A C atom (in CO2; bonded to 2 O, and to C of the surface) of reacted CO2 (turned into C2H3O2 (with CH3 from the slab, on Si)) on CH3-terminated α-cristobalite SiO2(101) (4.9 Si-CH3/nm²) (coverage 0.61 per nm²) was studied in r²SCAN ΔSCF on r²SCAN+rVV10 geometries (remark: its lab check passed, but had no case like this; other products may be lower; less sure, as electrons probably drifted into a level that the hole pulls down), where its core-level C 1s binding energy (from the vacuum level of the adsorbate-free surface, calibrated to one measured line) equals 294.09 eV.